First-principles data

According to a fit to the RPA's screening (on r2SCAN's bands), Ga3AlSe4 (space group P63mc) has an inverse range of the screening of 1.19 Å⁻¹.

According to a fit to the RPA's screening (on r2SCAN's bands), In3AgSb2Te2 (space group Cmm2) has an inverse range of the screening of 1.12 Å⁻¹.

At the a fit to the RPA's screening (on r2SCAN's bands) level, Nb2ZnBa3O9 (space group P-3m1) shows an inverse range of the screening of 1.42 Å⁻¹.

At the a fit to the RPA's screening (on r2SCAN's bands) level, Ba6La2Al4O15 (space group Cc) shows an inverse range of the screening of 1.37 Å⁻¹.

According to a fit to the RPA's screening (on r2SCAN's bands), chalcopyrite CdGeP2 has an inverse range of the screening of 1.22 Å⁻¹.

At the a fit to the RPA's screening (on r2SCAN's bands) level, cristobalite-type BAsO4 (space group I-4) shows an inverse range of the screening of 1.42 Å⁻¹.

At the a fit to the RPA's screening (on r2SCAN's bands) level, LuInO3 (space group Ibca) shows an inverse range of the screening of 1.40 Å⁻¹.

According to a fit to the RPA's screening (on r2SCAN's bands), Nb3InO9 (space group P21) has an inverse range of the screening of 1.40 Å⁻¹.